First-principles data

| crystal | symmetry | system | functional | remark | result |
|---|---|---|---|---|---|
| substitutional Cr–S vacancy complex, with Cr at the Mo site, in freestanding monolayer 2H-MoS2 | - | - | HSE06 hybrid DFT | may be a broken-symmetry spin state; such sites, shapes and spins missed their lab check | total spin magnetization for charge state +1 1 μB; total spin magnetization for charge state -1 1 μB |
| gas-phase VO⁺ production via e⁻ + VO(OH) → VO⁺ + OH + 2e⁻ | - | - | PBE0-D3(BJ)//ωB97X-D3(BJ) | not checked against measurements | thermochemical threshold Eth(0 K) 11.72 eV |
| diamond cubic Si | Fd-3m | Ge on Si's site next to interstitial Si, charge -1, spin 1/2, about Cs symmetry, nucleus: Si with 4 Si at 2.35 to 2.36 Å, 4.33 Å from the atom with the most spin, mean of 2 alike | r²SCAN on HSE06 geometries | probably depends on the cell's size; sensitive to the k-mesh | Voronoi atomic spin population ρ 0.027 electrons |
| the gas-phase reaction LaCp3(NHMe2) → LaCp3 + HNMe2 | - | - | ωB97M-V//PBE0-D3(BJ) | not checked against measurements | BDE_298 86.7 kJ mol⁻¹; G(products) − G(reactants) at 298 K and 1 bar 38 kJ mol⁻¹; G(products) − G(reactants) at 500 K and 1 bar 4 kJ mol⁻¹; G(products) − G(reactants) at 700 K and 1 bar -29 kJ mol⁻¹ |
| amorphous InGaZnO4 of low density (5.53 g/cm³) | - | O atom (bonded to 1 In and 3 Zn; 2.81 Å from the defect) at interstitial H (charge -1; as a hydroxyl; nearest metals Zn at 2.3 Å, Zn at 2.4 Å, Ga at 3.0 Å, In at 3.0 Å and Zn at 3.0 Å) | LAK on r²SCAN geometries | such values missed their lab check; a learned potential made the glass; metals trap two of the electrons, and in HSE06 such forms are almost never as stable as charge +1; includes a lasting rearrangement of the glass; the sign means little, as η is near 1 | C_Q(¹⁷O) 3.26 MHz |
| amorphous In-Ga-Zn-O (In:Ga:Zn = 2:3:1) | - | O atom (bonded to 3 In and 1 Zn; 2.97 Å from the defect) at an O vacancy holding two H (charge +2; as one H on metal and a hydroxyl; the missing O was bonded to 1 In and 2 Ga; nearest metals Ga at 2.0 Å, In at 2.0 Å, Ga at 2.5 Å, Zn at 3.5 Å and Ga at 3.5 Å) | HSE06 on r²SCAN geometries | such values missed their lab check; a learned potential made the glass | C_Q(¹⁷O) 1.43 MHz |
| the gas-phase dissociative ionization e⁻ + AlHBr → AlBr⁺ + H + 2 e⁻ | - | - | CCSD(T)//ωB97X-D3(BJ) | not checked against measurements | thermochemical threshold Eth(0 K) 10.57 eV |
| molybdenum | Im-3m | Re replacing Mo at the coherent twin interface with (112) twin plane | RPBE on r²SCAN geometries | not checked against measurements | segregation energy at the site closest to the fault plane (negative = bound) -0.131 eV; segregation energy at the lowest-energy site near the fault (negative = bound) -0.142 eV |
| Ru (0001), bare | - | reaction [C6H6N]* + Ru(PhEt)(Et-chd) → [C6H6N]Ru(PhEt)* + Et-chd (Ru(PhEt)(Et-chd) = (1-ethyl-1,4-cyclohexadiene)(ethylbenzene)ruthenium) at a full inhibitor layer of aniline (bound by aniline → C6H6N* + ½ H2; 1.9 per nm²), less one molecule per cell,, 1.57 nm² surface unit cell | optB88-vdW//r²SCAN+rVV10 | not checked against measurements | net reaction energy with reactants and products at infinite separation -1.43 eV |
| (101)-oriented alpha-cristobalite SiO2 with a silanol number of 4.9 OH/nm2 (all single silanols) | - | reaction O-AlEt2* + NH2 → O-AlEt(CH2CH2)* + NH3 (hydrogen abstraction by a radical; following O-H* + AlEt3 → O-AlEt2* + C2H6; the grafted Al is bonded to one O and one OH of the surface), 1.63 nm² surface cell | r²SCAN+rVV10 | no other adsorption site was searched | ΔE_ZPE for reactant adsorption before reaction 0.08 eV |
| OH-terminated amorphous HfO2 (6.7 OH nm⁻²) | - | reaction O-H* + Hf(MeCp)2Me(OMe) → O-Hf(MeCp)2Me* + MeOH (Hf(MeCp)2Me(OMe) = methoxo(methyl)bis(methylcyclopentadienyl)hafnium) at a full inhibitor layer of aniline (bound by aniline + OH* → C6H6N* + H2O; 4.2 per nm²), at a gas pressure of 10 Pa, in a 1.19 nm² simulation cell | transition-state theory on r²SCAN+rVV10 | not checked against measurements; a surface atom is drawn up, over an unknown barrier; from a constrained structure, not a true saddle; one patch of a glass that a learned potential made; with estimated vibrations | log10 of the first-order pre-exponential factor for reaction of the adsorbed species in s⁻¹ at 250 °C 10.8; decadic logarithm of the rate coefficient in s⁻¹ for reaction out of the adsorbed state at 250 °C -25.4 |
| amorphous Si3N4, surface groups: 4.3 NH2/nm² + 4.3 NH/nm² | - | reaction [CH3O3S]* + Hf(NMe2)4 → NMe2* + [CH3O3S]Hf(NMe2)3 (Hf(NMe2)4 = tetrakis(dimethylamido)hafnium) at a full inhibitor layer of methanesulfonic acid (bound by MeSO3H + NH2* → CH3SO3* + NH3; 3.4 per nm²), less one molecule per cell,, at a gas pressure of 10 Pa, in a 1.16 nm² simulation cell | transition-state theory on rev-vdW-DF2//r²SCAN+rVV10 | not checked against measurements; an unconfirmed saddle; its edge-sharing tetrahedra may be unusually reactive; one patch of a glass that a learned potential made; the separated products may be too high; the slab has a lower form; with estimated vibrations | log10(net TOF / s⁻¹) at 150 °C, without competing reactions -20.4; log10(net TOF / s⁻¹) at 250 °C, without competing reactions -18.0; log10(net TOF / s⁻¹) at 350 °C, without competing reactions -16.3 |
| Ag | Fm-3m | As on Ag's site at the intrinsic stacking fault on (111), relative to its site in the bulk | PBEsol on rescaled r²SCAN geometries (VASP) | not checked against measurements | segregation energy in a hexagonally stacked layer 1.2 Å from the fault centre -0.073 eV; site energy ΔE in a cubic (ABC) stacking environment, 3.6 Å from the central plane of the planar defect -0.036 eV |
| elementary step CH2CCH* + O* → CH2CC* + OH* on Ir(211) | - | - | rev-vdW-DF2 | - | dTS(C-H), breaking bond 1.53 Å; d(H–O) at the transition state for the incipient bond 1.13 Å; magnitude of the imaginary frequency at the transition state in the rigid-slab approximation 828 cm⁻¹; net Bader charge of the adsorbate at the transition state -0.97 e; zero-point vibrational energy correction to the forward reaction barrier -0.16 eV |
| NH3/hydroxylated anatase TiO2(001), terminal OH density 4.7 nm⁻² | - | molecularly adsorbed at 0.78 per nm² | ωB97M-V//r²SCAN+rVV10 | not checked against measurements; the real surface's reconstruction is left out; at best metastable, as a reacted form is lower in r2SCAN+rVV10 | adsorbate binding energy Eb (more negative = stronger binding) -0.84 eV |
| N dangling bond bonded to two Si, close to the interface of Si2N2O on (001) Si | - | 4.6 Å into the amorphous Si2N2O from interface 1, total charge 0, reaction: N-H + H′2 → N-H′ + HH′ | HISS | one path at one site in one model; not checked against measurements | IS energy vs. isolated neutral passivated site + H2(g) 0.52 eV; energy of the activated complex (ref. charge-neutral passivated site alone and free H2) 2.42 eV; final-state energy relative to the isolated neutral passivated site and gas-phase H2 0.52 eV |
| aqueous cleavage of the B-O bond of [B(OH)3-OSiH3]⁻ (a cluster model of borosilicate glass) by H3PO4 | - | 1 M etchant, +3 explicit H2O, dissociative route | ωB97M-V/C-PCM//B3LYP-D4 | this method missed its lab check | Gibbs free energy barrier at 25 °C (largest rise from the reactants or any preceding minimum) 39.5 kJ mol⁻¹; log10(k_Eyring/s⁻¹) per bond at 25 °C with 1 mol/L etchant 5.9 |
| isolated neutral Zr–Sn atom pair | - | lowest electronic state found, unrestricted calculation | scalar-relativistic r²SCAN | - | net number of unpaired electrons at 1.4 Å 2; net number of unpaired electrons at 1.5 Å 2; net number of unpaired electrons at 1.6 Å 2; net number of unpaired electrons at 1.8 Å 2; net number of unpaired electrons at 2 Å 2; net number of unpaired electrons at 2.2 Å 2 |
| gaseous MoCp⁻ | - | septet, anion of: (cyclopentadienyl)molybdenum | PBE0-D3(BJ)//ωB97X-D3(BJ) | the quintet is spin-contaminated, so the true gap may differ much | septet → quintet electronic energy change ΔEel 0.63 eV |
| a-HfO2/a-SiO2 capacitor with TiN(001) top and bottom electrodes and an extra 1.7 O atoms per nm² | - | O atom (bonded to 2 Hf at 2.09 to 2.31 Å, 1 Ti at 2.19 Å and 1 La at 2.34 Å; bonded to the added La; 2.1 Å into the amorphous HfO2 from the electrode's outer plane) at La on Hf's site (2.9 Å into the amorphous HfO2 from the electrode's outer plane) in a stack | LAK ΔSCF on r²SCAN geometries | atoms' shifts narrowly missed their lab check; one small model of the interface; includes a wider rearrangement of the stack | defect-induced shift in the O 1s binding energy of the same atom -0.45 eV |
| clean wurtzite ZnO(10-10) surface | - | etch step COF2(g) → COF (on 1 O and 1 Zn) + F (on 2 Zn) (COF2 breaking its C-F bond), 1.34 nm² supercell | r²SCAN+rVV10 | charges from the smooth valence density | total Bader charge Q of the gas-derived atoms in the adsorbed-product structure -0.21 e |
| WCl5 adsorbed on bare TiN(100) | - | coverage 0.86 per nm², intact | rev-vdW-DF2 | the same calculation in r2SCAN+rVV10 missed its lab check | adsorbate binding energy Eb (more negative = stronger binding) -5.18 eV |
| isolated neutral N–Ti atom pair | - | lowest-energy electronic solution found | scalar-relativistic r²SCAN | - | E_HOMO at R = 0.8 Å -2.85 eV; E_HOMO at R = 0.9 Å -2.86 eV; E_HOMO at R = 1 Å -3.06 eV; E_HOMO at R = 1.1 Å -3.32 eV; E_HOMO at R = 1.2 Å -3.62 eV; E_HOMO at R = 1.3 Å -3.92 eV |
| aluminum phosphide | F-43m | Sc substituting for Al at an intrinsic stacking fault (ISF) on (111), charge state 0 | r²SCAN (VASP) | - | Bader charge on Sc at the site closest to the fault plane 1.7 e; minimum Sc–P separation for the site nearest the fault plane 2.525 Å; Sc off-site displacement (site nearest the fault plane) 0.07 Å; net atomic charge of Sc from Bader analysis, far from the fault 1.7 e; shortest Sc–P bond length far from the fault 2.522 Å; Sc off-site displacement (far from the fault plane) 0.01 Å |